Simulation summary

Formula  Space group  System  Theory  Remark  Result
hexagonal Zr$_3$Ti$_3$Ge$_2$P  P$\bar{6}$2m  -  hybrid DFT (HSE06)  -  near-Fermi-level density of states (DOS, window half-width ≈ 0.4 eV) 0.287 states/eV per atom
IrPt4Pd3  C2/m  neutral Pd-on-Ir antisite, 32-atom cell, from the pure elements  rev-vdW-DF2  doubtful: it includes the strain energy of another functional's geometry  E$_f$ -0.4 eV
calcium lead bromide (CaPb$_2$Br$_6$)  -  S$_\text{Br}$ (next to 3 Pb) in a sheet, 1 in 18  hybrid DFT (HSE06)  -  electron affinity (EA) 6.3 eV
perovskite LuGaO$_3$  -  -  DFT (LDA)  doubtful: it includes the strain energy of another functional's geometry  heat of formation -3.0 eV per atom
tetragonal cadmium mercury oxide (Cd$_4$HgO$_5$)  I4/m  (001) surface plane, 9.4 Å film  DFT-PBEsol  -  surface energy per unit area 0.6 J m⁻²
orthorhombic intermetallic Ta$_2$Pd  Fmmm  (010) surface plane, 12.8 Å film  optB88-vdW  doubtful: it includes the strain energy of another functional's geometry  surface energy per unit area 2.5 J m⁻²
cubic intermetallic WMn$_2$Ga  Fm$\bar{3}$m  -  DFT-PBEsol  -  near-Fermi-level density of states (DOS, window half-width ≈ 0.4 eV) 0.828 states/eV per atom; spin polarization near the Fermi level -44.59 %; largest on-site spin moment 0.545 μ_B
orthorhombic hafnium titanium carbide (HfTi$_2$C)  Cmmm  (100) surface plane, 4.6 Å film  mBEEF  doubtful: it includes the strain energy of another functional's geometry  surface energy per unit area 1.8 J m⁻²
tetragonal intermetallic Ca$_6$ZnAl  I4/mmm  (100) surface plane, 13.2 Å film  PET-OMat-S (machine-learned potential)  -  surface energy per unit area 0.5 J m⁻²
Sc3P2Bi  P63/mmc  neutral Sc-on-Bi antisite, 36-atom cell  DFT (r2SCAN)  -  average outward displacement of the defect's nearest neighbors 0.139 Å; largest atomic shift in the host crystal 0.147 Å
orthorhombic Cd$_3$STe$_2$  Imm2  neutral V$_\text{S}$, 30-atom cell  DFT-PBEsol  -  calculated widest gap in the density of states around E$_F$ 1.030 eV; calculated HOMO-LUMO energy gap ΔE$_{HL}$ 1.030 eV
rhombohedral indium gallium phosphide (In$_3$GaP$_4$)  R3m  Si$_\text{P}$ (site 4 of 8), 1 in 24  DFT (r2SCAN)  -  substitution energy E$_{sub}$ 2.0 eV
Hg3CdSeSTe2  Pm  -  PET-OMat-S (machine-learned potential)  -  polycrystalline shear wave velocity 1.383 km/s; Debye temperature Θ$_D$ from the average sound velocity 144.9 K
Ru2CuAl3  Pmma  (100) surface, 10.4 Å film  DFT (LDA)  doubtful: it includes the strain energy of another functional's geometry  surface energy per unit area 2.4 J m⁻²
La2FeGaC  P4/mmm  -  DFT-PBEsol  -  near-Fermi-level density of states (DOS, window half-width ≈ 0.4 eV) 0.734 states/eV per atom; spin polarization near the Fermi level -4.53 %; Hill shear modulus 42.37 GPa; E$_{Hill}$ 110.2 GPa; C11 174.3 GPa; C12 36.21 GPa
orthorhombic intermetallic MgLa$_2$  Cmcm  (001) surface plane, 11.4 Å film  hybrid DFT (HSE06)  doubtful: it includes the strain energy of another functional's geometry  surface energy per unit area 0.8 J m⁻²